Computed values

1. 1T-HfS₂, vanadium-for-hafnium substitution: r²SCAN+rVV10 with HSE06 band edges (remark: such peaks were too low in GaN; this method missed its lab check on levels) free-to-bound emission peak (radiative electron capture, initial q = 0) 0.78 eV